Computed values

We ran optB86b-vdW on r2SCAN geometries on dissolved Zn in Ta2C (P-3m1) (rich limits set by the pure elements or spontaneous vacancies, ignoring other compounds) (remark: the same calculation in r2SCAN missed its lab check) and found that its equilibrium activation energy of diffusion by Ta vacancies, from its most stable site (Ta-rich) is 8.12 eV and its equilibrium activation energy of diffusion by Ta vacancies, from its most stable site (C-rich) is 7.13 eV.